Computed values

crystal & symmetry & functional & remark & formation energy referenced to the P6/mmm phases of InBi$_{2}$ and InSb$_{2}$ [meV/atom] \\
\hline
In$_{2}$BiSb$_{3}$ & P-6m2 & DFT (PBEsol) & doubtful: the cell and its end members may not have kept one structure & 3.169 \\
In$_{2}$Bi$_{3}$Sb & P-6m2 & r2SCAN+rVV10 & doubtful: the cell and its end members may not have kept one structure & 1.292 \\